Simulation summary

r²SCAN predicts that Ba₈Pt₃Au₂ in C2/m, No. 12 has a G of 7.7 GPa, an E-modulus of 20.6 GPa, a Poisson's ratio σ of 0.34, a volumetric mass density of 6.19 g cm⁻³, an inverse volume compressibility of 21.9 GPa and an elastic anisotropy (universal index) of 0.82. r²SCAN predicts that Ca₂PtAu₃Ga₄ in P4̄m2, No. 115 has a G of 23.7 GPa, an E-modulus of 65.5 GPa, a Poisson's ratio σ of 0.38, a volumetric mass density of 9.60 g cm⁻³, an inverse volume compressibility of 88.0 GPa and an elastic anisotropy (universal index) of 0.41. r2SCAN+U gives Co₆OF₁₁ in Cm, No. 8 a G of 31.0 GPa, an E-modulus of 85.6 GPa, a Poisson's ratio σ of 0.38, a volumetric mass density of 4.65 g cm⁻³, an inverse volume compressibility of 118 GPa and an elastic anisotropy (universal index) of 9.3. r²SCAN gives Sr₄Pt₉Al₁₃ in P6̄m2, No. 187 a G of 42.4 GPa, an E-modulus of 113 GPa, a Poisson's ratio σ of 0.33, a volumetric mass density of 8.39 g cm⁻³, an inverse volume compressibility of 113 GPa and an elastic anisotropy (universal index) of 0.03. r²SCAN gives VMoMn₄ in C2, No. 5 a G of 82.3 GPa, an E-modulus of 192 GPa, a Poisson's ratio σ of 0.17, a volumetric mass density of 7.51 g cm⁻³, an inverse volume compressibility of 96.4 GPa and an elastic anisotropy (universal index) of 0.06. r²SCAN gives Pd₃Zn₂ in P4/mmm, No. 123 a G of 55.9 GPa, an E-modulus of 151 GPa, a Poisson's ratio σ of 0.35, a volumetric mass density of 10.6 g cm⁻³, an inverse volume compressibility of 164 GPa and an elastic anisotropy (universal index) of 1.8. r2SCAN+rVV10 gives Ba₆Bi₃P in P2₁/c, No. 14 a G of 9.6 GPa, an E-modulus of 25.5 GPa, a Poisson's ratio σ of 0.33, a volumetric mass density of 5.31 g cm⁻³, an inverse volume compressibility of 24.0 GPa and an elastic anisotropy (universal index) of 0.63. r²SCAN gives HfPN₃ in C2/c, No. 15 a G of 119 GPa, an E-modulus of 301 GPa, a Poisson's ratio σ of 0.27, a volumetric mass density of 7.72 g cm⁻³, an inverse volume compressibility of 208 GPa and an elastic anisotropy (universal index) of 1.0. r²SCAN gives Y₅Co in C2/m, No. 12 a G of 27.8 GPa, an E-modulus of 68.6 GPa, a Poisson's ratio σ of 0.24, a volumetric mass density of 4.83 g cm⁻³, an inverse volume compressibility of 42.5 GPa and an elastic anisotropy (universal index) of 0.46. r²SCAN gives sodium thiocyanate in Pnma, No. 62 a G of 7.9 GPa, an E-modulus of 20.6 GPa, a Poisson's ratio σ of 0.30, a volumetric mass density of 1.79 g cm⁻³, an inverse volume compressibility of 17.2 GPa and an elastic anisotropy (universal index) of 0.62. In the lab, NaSCN (Pnma) shows a density of 1.7 g/cm³. r²SCAN predicts that Hf₂ZrGe in Cmcm, No. 63 has a G of 67.6 GPa, an E-modulus of 172 GPa, a Poisson's ratio σ of 0.27, a volumetric mass density of 10.4 g cm⁻³, an inverse volume compressibility of 124 GPa and an elastic anisotropy (universal index) of 0.19. r²SCAN predicts that Sc₄AgZnAl₂ in R3̄m, No. 166 has a G of 47.0 GPa, an E-modulus of 119 GPa, a Poisson's ratio σ of 0.26, a volumetric mass density of 4.34 g cm⁻³, an inverse volume compressibility of 83.0 GPa and an elastic anisotropy (universal index) of 1.9. r²SCAN predicts that LaCuAl₄Ge₂ in R3̄m, No. 166 has a G of 58.6 GPa, an E-modulus of 143 GPa, a Poisson's ratio σ of 0.22, a volumetric mass density of 4.78 g cm⁻³, an inverse volume compressibility of 86.2 GPa and an elastic anisotropy (universal index) of 0.26. r²SCAN gives Sr2PtAu3 in Pmm2 a G of 17.9 GPa, an E-modulus of 49.0 GPa, a Poisson's ratio σ of 0.37, a volumetric mass density of 10.6 g cm⁻³, an inverse volume compressibility of 55.1 GPa and an elastic anisotropy (universal index) of 1.4. r²SCAN gives ScGeNbO₆ in P4₂nm, No. 102 a G of 109 GPa, an E-modulus of 280 GPa, a Poisson's ratio σ of 0.29, a volumetric mass density of 5.15 g cm⁻³, an inverse volume compressibility of 213 GPa and an elastic anisotropy (universal index) of 1.2. r²SCAN gives Ta₄Fe₃Ru in P4/mmm, No. 123 a G of 80.3 GPa, an E-modulus of 215 GPa, a Poisson's ratio σ of 0.34, a volumetric mass density of 13.9 g cm⁻³, an inverse volume compressibility of 226 GPa and an elastic anisotropy (universal index) of 0.00. r²SCAN predicts that Eu₂Ge in Pnma, No. 62 has a G of 16.5 GPa, an E-modulus of 42.5 GPa, a Poisson's ratio σ of 0.29, a volumetric mass density of 6.99 g cm⁻³, an inverse volume compressibility of 31.9 GPa and an elastic anisotropy (universal index) of 1.4. r²SCAN predicts that CaTi₂O₂(PO₄)₂ in Fdd2, No. 43 has a G of 70.4 GPa, an E-modulus of 177 GPa, a Poisson's ratio σ of 0.26, a volumetric mass density of 3.48 g cm⁻³, an inverse volume compressibility of 118 GPa and an elastic anisotropy (universal index) of 0.29. r²SCAN gives Y₄AuGa₁₂ in Im3̄m, No. 229 a G of 50.8 GPa, an E-modulus of 127 GPa, a Poisson's ratio σ of 0.25, a volumetric mass density of 7.19 g cm⁻³, an inverse volume compressibility of 83.8 GPa and an elastic anisotropy (universal index) of 0.06. r²SCAN gives Fe7Ni in Im-3m a G of 90.6 GPa, an E-modulus of 235 GPa, a Poisson's ratio σ of 0.30, a volumetric mass density of 8.04 g cm⁻³, an inverse volume compressibility of 193 GPa and an elastic anisotropy (universal index) of 0.30. r²SCAN predicts that LaCo₂GaN in Cmcm, No. 63 has a G of 63.7 GPa, an E-modulus of 163 GPa, a Poisson's ratio σ of 0.28, a volumetric mass density of 7.57 g cm⁻³, an inverse volume compressibility of 120 GPa and an elastic anisotropy (universal index) of 0.32. r²SCAN gives Mg₄Ir₇Ge₆ in Im3̄m, No. 229 a G of 83.2 GPa, an E-modulus of 216 GPa, a Poisson's ratio σ of 0.30, a volumetric mass density of 11.8 g cm⁻³, an inverse volume compressibility of 178 GPa and an elastic anisotropy (universal index) of 0.16. r²SCAN gives Ni₅InP in P4/mmm, No. 123 a G of 81.3 GPa, an E-modulus of 213 GPa, a Poisson's ratio σ of 0.31, a volumetric mass density of 8.59 g cm⁻³, an inverse volume compressibility of 189 GPa and an elastic anisotropy (universal index) of 0.28. r2SCAN+rVV10 gives Cs₂SnTe₄ in Pnma, No. 62 a G of 10.1 GPa, an E-modulus of 25.1 GPa, a Poisson's ratio σ of 0.25, a volumetric mass density of 5.11 g cm⁻³, an inverse volume compressibility of 16.3 GPa and an elastic anisotropy (universal index) of 0.29. When Cs2SnTe4 (orthorhombic) is measured, the density is 5.04 g/cm³ (single crystal, calculated from lattice parameters, X-ray).